First-principles data

## P-3m1 Ac2O3(0001) on Fd-3m Ge(111)
r2SCAN+rVV10 results
work of separation: 0.539 J m⁻²
minimum distance across the interface d_min: 3.30 Å
interface dipole Δ: -0.251 eV

## MgCu2 (100)/Bi2Se3 (0001), fit 2
r2SCAN+rVV10 with HSE06 band edges results
remark: this method failed a lab check: a barrier's change between two metals on one substrate
barrier height Φ_Bp: 0.654 eV

## PtSeS/PtTeSe vdW heterojunction
r2SCAN+rVV10 with HSE06 band edges results
CBO (top layer − the bottom layer): 0.00124 eV

## MgI2 (0001) on RbHoSe2 (0001)
r2SCAN+rVV10 results
work of separation: 0.158 J m⁻²
minimum distance across the interface d_min: 3.87 Å
interface dipole Δ: 0.811 eV

## MoSe2 (0001) on SrMg2Sb2 (10-11)
r2SCAN+rVV10 with HSE06 band edges results
VBO (film − the substrate): -1.15 eV
CBO (film − the substrate): -1.04 eV

## tetragonal GeO2 (110) on CuGaSe2 (101)
r2SCAN+rVV10 results
work of separation: 0.787 J m⁻²
minimum distance across the interface d_min: 1.96 Å
interface dipole Δ: 0.601 eV

## Ag (100)/BaSrTi2O6 (110) [perovskite (100)]
r2SCAN+rVV10 with HSE06 band edges results
remark: this method failed a lab check: a barrier's change between two metals on one substrate
barrier height Φ_Bn: 0.129 eV
barrier height Φ_Bp: 3.18 eV

## NiGeTeO6 (space group P-31c)
r2SCAN+U results
ε_misfit (best symmetry-preserving match on α-Al₂O₃(0001)): 0.60 %
smallest supercell area matching sapphire(0001) to within 2%: 21 Å²
in-plane strain for the best simple symmetry-conserving match to the cobalt (0001) substrate: 0.6 %
lattice-mismatch strain for the best simple fit to an α-Al2O3(0001) substrate: 0.60 %

## Sc3Te4 (space group R3m)
r2SCAN+rVV10 results
elastic shear modulus: 18 GPa
Young's modulus: 46 GPa

## amorphous Ga0.8Y0.2O1.5 on GaN
DFT (r2SCAN) results
remark: a learned potential made the glass
density ρ of the insulating film: 5.03 g/cc
optical permittivity of the dielectric: 3.45

## Im-3m Li(111) on P63/mmc Nb2GaC(0001)
r2SCAN+rVV10 results
work of separation: 2.36 J m⁻²
minimum distance across the interface d_min: 2.50 Å
contact potential difference Φ(film) − Φ(substrate): -1.46 eV

## CuSb3Sn2 (space group P3m1)
DFT (r2SCAN) results
theoretical band gap: 0.00 eV

## Si0.71875Ge0.21875Sn0.0625/Si0.40625Ge0.59375 on Si(001)
HSE06 + SOC results
CBO (second layer − the first layer): 0.152 eV
VBO (first layer − the second layer): -0.158 eV
theoretical band gap of the first layer: 0.720 eV
theoretical band gap of the second layer: 0.713 eV

## I4/mcm Ta5Si3(110) on Cmc21 Cs2S3(110)
r2SCAN+rVV10 with HSE06 band edges results
remark: this method failed a lab check: a barrier's change between two metals on one substrate
barrier height Φ_Bn: 1.77 eV
barrier height Φ_Bp: 0.650 eV

## Ag(111) on TiO2(001) (anatase structure)
r2SCAN+rVV10 results
interface spacing: 2.34 Å

## Sc4AlN3 (space group P63/mmc)
DFT (r2SCAN) results
lattice mismatch strain on GaN(0001) (best symmetry-preserving match): 0.3 %
minimal coincident interface area (MCIA) with GaN(0001) at 2% tolerance: 9 Å²
misfit strain for the best simple symmetry-preserving match to GaN(0001): 0.3 %
epitaxial strain on GaN(0001) (best simple match): 0.3 %

## W (110) on an Al-terminated 211 MAX-type Nb2AlC (0001) substrate
r2SCAN+rVV10 results
work of separation: 4.50 J m⁻²
W_adh (upper limit 2 × metal surface energy): 4.50 J m⁻²
contact angle: 81.4 deg
interface spacing: 2.17 Å

## TaSb2 (001) on hexagonal CdS (11-20), fit 2
r2SCAN+rVV10 results
remark: this method failed a lab check: work of separation
work of separation: 1.58 J m⁻²

## RbF (100) on Ba2Bi2O5 (100)
r2SCAN+rVV10 with HSE06 band edges results
VBO (film − the substrate): -3.04 eV
CBO (film − the substrate): 1.97 eV

## I4/mmm NbGa3(112) on Fm-3m Cu(110), fit 2
r2SCAN+rVV10 results
work of separation: 3.00 J m⁻²
minimum distance across the interface d_min: 2.36 Å
contact potential difference Φ(film) − Φ(substrate): -0.218 eV

## Cr2AlC (10-10) on ZnSnSb2 (110)
r2SCAN+rVV10 results
remark: this method failed a lab check: work of separation
work of separation: 1.43 J m⁻²

## Au (110) on cubic La2O3 (110)
r2SCAN+rVV10 results
minimum distance across the interface d_min: 2.20 Å
interface dipole Δ: 2.71 eV

## HfW2 (110) on LaGaO3 (001)
r2SCAN+rVV10 results
remark: this method failed a lab check: work of separation
work of separation: 3.44 J m⁻²

## ML SnS contacted by TiS2
r2SCAN+rVV10 with HSE06 band edges results
remark: this method failed a lab check: a barrier's change between two contacts, against spectra
barrier height Φ_Bn: 1.91 eV
barrier height Φ_Bp: 0.230 eV